Q: What does DFT-PBEsol give for Hg2SeTe (space group P-4m2)?
A: The min. optical phonon freq. at Γ (imag. as negative) is 18.10 cm-1.

Task: estimate the PBE+D3(BJ) result for AlB2N3 (space group P3m1) (remark: doubtful).
Answer: formation energy -0.56 eV/atom